Calculated properties

r2SCAN predicts that La₂AgZn in #225 has a mean imaginary part of the interband dielectric function from 800 to 2500 nm of 28.

r2SCAN gives PdBe₁₂ in #139 a mean imaginary part of the interband dielectric function from 800 to 2500 nm of 28.

r2SCAN+rVV10 predicts that CaLa₄Sb₅ in #71 has a mean imaginary part of the interband dielectric function from 800 to 2500 nm of 11.

r2SCAN predicts that Ir₃Ge₄ in #12 has a mean imaginary part of the interband dielectric function from 800 to 2500 nm of 15.